DFT results

[r2SCAN meta-GGA] GaAs (F-43m), ordered alloy with Bi substituting for 1 of 8 As atoms, F-43m Ga₈As₇Bi cell, zero net charge, (111)[11-2] shear deformation with all other strains free to relax: true shear stress (at 21% shear strain) = 4.80 GPa, true shear stress (at 24.5% shear strain) = 5.05 GPa, true shear stress (at 28% shear strain) = 5.16 GPa, true shear stress (at 31.5% shear strain) = 5.14 GPa, true shear stress (at 35% shear strain) = 5.09 GPa, true shear stress (at 38.5% shear strain) = 5.05 GPa
[r2SCAN meta-GGA] Ge (Fd-3m), ordered alloy with Be substituting for 1 of 16 Ge atoms, F-43m Ge₁₅Be cell, zero net charge, (111)[11-2] shear deformation with all other strains free to relax: true shear stress (at 42% shear strain) = 6.04 GPa
[DFT (PBEsol)] CuBe (Pm-3m), in shear on (110) along [001], other stresses relaxed: true shear stress (at 1.4% shear strain) = 1.89 GPa, true shear stress (at 3.5% shear strain) = 4.65 GPa, true shear stress (at 7% shear strain) = 8.93 GPa, true shear stress (at 10.5% shear strain) = 12.3 GPa
[DFT (PBEsol)] Pd₂Al₃ (P-3m1), D5₁₃ structure, (11-20)[0001] shear, all other stress components relaxed (remark: the indices depend on the axes' setting, which may be turned 180° about c from the usual one): true shear stress (at 17.5% shear strain) = 8.73 GPa, true shear stress (at 18.4% shear strain) = 8.39 GPa, true shear stress (at 19.2% shear strain) = 1.86 GPa, true shear stress (at 21% shear strain) = 1.37 GPa
[DFT (PBEsol)] CoSi₂ (Fm-3m), fluorite-type, (001)[110] shear at a fixed equitriaxial tension of 2 GPa, other stresses relaxed, stresses and strains counted from the hydrostatic state (remark: past the first instability in r2SCAN): true shear stress (at 14% shear strain) = 9.77 GPa, true shear stress (at 17.5% shear strain) = 11.5 GPa, true shear stress (at 21% shear strain) = 15.1 GPa, true shear stress (at 24.5% shear strain) = 18.6 GPa, true shear stress (at 28% shear strain) = 21.6 GPa, true shear stress (at 31.5% shear strain) = 23.7 GPa
[DFT (PBEsol)] TaC (Fm-3m), under (110)[1-10] shear, all other stress components relaxed: true shear stress (at 1.4% shear strain) = 4.84 GPa, true shear stress (at 3.5% shear strain) = 11.6 GPa, true shear stress (at 7% shear strain) = 21.6 GPa